Calculated properties

Compound	Symmetry	System	Theory	Remark	Result	experiment
hexagonal ZrBe5	P6/mmm	-	GGA-PBE	-	N(E) within ~0.2 eV of EF 0.252 states/eV per atom	-
tetragonal HfSiO4 (hafnium silicate)	P-4m2	-	GGA-PBE	-	lowest q = 0 optical phonon frequency ν_opt (minus sign if imaginary) -44.22 cm⁻¹	-
hexagonal close-packed lanthanum	-	+0.8% biaxial strain parallel to (0001)	r²SCAN	-	N(E) within ~0.2 eV of EF 1.902 states/eV per atom; average vF 3.547 10⁵ m/s; strain energy 0.917 meV per atom; ⟨σ∥⟩ (tension positive) 0.416 GPa	-
rhombohedral ZnMgSSe	R3m	-	GGA-PBEsol	-	theoretical energy band gap 0.47 eV	-
tetragonal CdBaSbF	P4/nmm	-	PBE+rVV10L	doubtful: the gap is so narrow that the bands may be inverted	orientationally averaged effective hole mass (harmonic average) 0.310 m₀	-
orthorhombic NbTaO4	Cmmm	pressure: 9 GPa	GGA-PBEsol	-	theoretical energy band gap 0.00 eV	-
rhombohedral SnGe3	R3m	-	r2SCAN+D3(BJ)	-	N(E) within ~0.2 eV of EF 0.032 states/eV per atom	-
LiScTe2	R-3m	-	GGA-PBEsol	-	lowest q = 0 optical phonon frequency ν_opt (minus sign if imaginary) 93.26 cm⁻¹	-
trigonal AlSc5N6	P31m	-	AM05	-	electron band mass 0.45 m₀	-
SbGaNAs	R3m	-	LAK	doubtful: it includes the strain energy of another functional's geometry	formation energy from the elements 0.23 eV/atom	-
MgCdZn4O6	P3m1	-	CHGNet 0.3.0 (machine-learned potential)	-	lowest q = 0 optical phonon frequency ν_opt (minus sign if imaginary) 37.78 cm⁻¹	-
rhombohedral B4PAs2Sb	R3m	-	GFN1-xTB (tight binding)	-	Voigt–Reuss–Hill shear modulus 114.6 GPa; VRH Young's modulus 273.9 GPa; elastic stiffness coefficient c11 319.2 GPa; elastic stiffness coefficient c12 71.19 GPa; elastic stiffness coefficient c13 57.83 GPa; elastic stiffness coefficient c33 336.5 GPa	-
monoclinic Sn4S5Te3	Cm	-	GGA-PBEsol	-	cell length a 13.22 angstrom; lattice parameter b 7.389 angstrom; c-axis length 7.756 angstrom; mass density 5.402 g cm⁻³; average nearest-neighbor distance 2.664 angstrom; conventional-cell β 124.3 degrees	-
tetragonal CaTiO3 (calcium titanate)	P4mm	-	HSE	-	theoretical lowest direct bandgap 4.469 eV	CaTiO3 (orthorhombic perovskite, Pnma): smallest direct gap 3.5 eV (Gamma-Gamma, approximate)
ZrTiNb4N6	C2	+0.8% biaxial strain in the (001) plane	r²SCAN	-	theoretical energy band gap 0.00 eV	-
hexagonal Re2Hf	P63/mmc	+0.75% biaxial strain parallel to (0001)	r²SCAN	without LO-TO splitting	top zone-centre optical mode 243 cm⁻¹	-
rhombohedral Mo6LuS8	R-3	+1.2% biaxial strain parallel to (0001)	GGA-PBEsol	doubtful	N(E) within ~0.4 eV of EF 0.275 states/eV per atom	-
tetragonal PbTiO3	P4mm	-3.6% biaxial strain in the (110) plane	PET-MAD-S 1.6 (machine-learned potential)	doubtful: it relaxed to a cell whose proportions differ from the given one's by over 8%	strain energy 20.73 meV per atom; ⟨σ∥⟩ (tension positive) -7.508 GPa	-
orthorhombic TiHfPb2O6	Pmm2	-	GGA-PBE	doubtful	orientationally averaged effective hole mass (harmonic average) 0.489 m₀	-
trigonal Al2GaScN4	P3m1	-	AM05	-	orientationally averaged effective hole mass (harmonic average) 0.793 m₀	-
rhombohedral Zr2Mo3N5	R-3m	-	DFT-LDA	-	formation energy from the elements -1.18 eV/atom	-
monoclinic SnMgO2	Pm	at the lattice parameters of CdSnO2	rev-vdW-DF2	-	electron band mass 0.47 m₀	-
TiZrS6	-	two-dimensional crystal, +3% in-plane biaxial strain	GGA-PBE	doubtful	electron affinity χ 5.05 eV	-
cubic SnTiSr2O6	Fm-3m	-0.8% [110] uniaxial strain	PET-OMat-S (machine-learned potential)	-	strain energy 0.588 meV per atom; axial stress under uniaxial loading (tensile positive) -1.808 GPa	-